Computed values

crystal & space group & functional & result \\
\hline
Na3Sr3BiSb2 & P-62m & r²SCAN+rVV10 & splitting of the top two valence bands 0.14 eV \\
PbBeF4 & I41/amd & r2SCAN & energy above the convex hull 33 meV/atom; atomisation energy per atom 4.72 eV per atom; theoretical density 5.62 g/cm³; formation energy per atom including spin-orbit coupling -2.965 eV per atom \\